[transition-state theory on optB88-vdW//r2SCAN+rVV10] amorphous SiO2 surface with an OH density of 4.1 nm⁻², reaction O-[C3H9Si]* + HfCp2Me2 → O-Hf(C5H5)2Me* + [C3H9Si]Me (HfCp2Me2 = bis(cyclopentadienyl)dimethylhafnium) at a full inhibitor layer of (dimethylamino)trimethylsilane (bound by SiMe3(NMe2) + H* → SiC3H9* + C2H7N; 2.8 per nm²), less one molecule per cell,, 10 Pa gas pressure, 1.45 nm² cell (remark: not checked against measurements; an unconfirmed saddle; one patch of a glass that a learned potential made; the slab has a lower form; with estimated vibrations): log10 of the rate constant of the reaction from the adsorbed state in s⁻¹ (250 °C) = -8.6